First-principles data

Crystal, Space group, System, experimental value, Functional, Remark, Theoretical bandgap [eV]
NaHCl2, C2/m, -, -, r²SCAN, -, 6.24
monoclinic LaRhGe (001) surface, "C2/m, #12", film thickness 20.7 Å, -, HSE, -, 0.00
hexagonal Sr₃Ca₃SnSi₂, "P6̄2c, #190", -, -, vdW-DF-C09, "doubtful: the k-points may have missed a band edge, or a crossing of bands", 0.15
monoclinic Hf₃ZrNi₆, "Cm, #8", -, -, HSE, -, 0.00
Nb3W2Mo4, P-3m1, -, -, HSE, -, 0.00
cubic Zr₃Zn₂O (001) surface, "P4₁32, #213", film thickness 7.2 Å, -, HSE, -, 0.00
monoclinic SnPt₂STe₂Se₃, "Cm, #8", -, -, rVV10, doubtful: it relaxed to a cell whose proportions differ from the given one's by over 8%, 0.00
Ni2InGa2, -, "(10-10) film, about 11 Å thick (on the ordered crystal's own axes), with Zn for the outermost Ga", -, MVS, -, 0.00
V2AuS4, Imm2, -, -, HSE12s, -, 0.00
cubic Sc₂RhZn (110) surface, "Fm3̄m, #225", film thickness 11.5 Å, -, WC, -, 0.00
K2SnBr4, C2/m, "(110) surface, 8.1 Å film", -, HSE, -, 3.92
trigonal La₃Al₅SnO₁₄, "P321, #150", -, -, r²SCAN, -, 4.75
tetragonal TiNbSb, "I4mm, #107", -, -, HSE, -, 0.00
tetragonal V₂WRh (110) surface, "P4/mmm, #123", film thickness 6.4 Å, -, HISS+SOC, -, 0.00
LaPdIn2, -, "(001) film, about 11 Å thick, with Cd for the outermost In", -, HSE, -, 0.00
AgGaSTe, Cc, "(010) surface, 8.4 Å film", -, HSE, -, 2.25
tetragonal BaAl₂S₄, "I422, #97", -, "BaAl2S4 (cubic, Pa-3): band gap 4.1 eV", GGA-PBEsol, -, 3.78
HfMoN2, Pnma, "(010) surface, 6.0 Å film", -, GGA-PBEsol, -, 0.00
monoclinic Pd₃AsSe (001) surface, "C2/m, #12", film thickness 12.8 Å, -, HSEsol, -, 0.00
tetragonal CrCoPt₂, "P4/mmm, #123", -, -, HISS, -, 0.00
MnFe2Co8Ni, Cmm2, -, -, HSE, -, 0.00
Sc3GeS2, Immm, "(001) surface, 5.6 Å film", -, HSE, -, 0.00
tetragonal Hf₅N₄ (101) surface, "I4/m, #87", film thickness 11.5 Å, -, HSEsol, -, 0.00
hexagonal Au₅Cu (101̄0) surface, "P6̄2m, #189", film thickness 17.0 Å, -, HSE, -, 0.00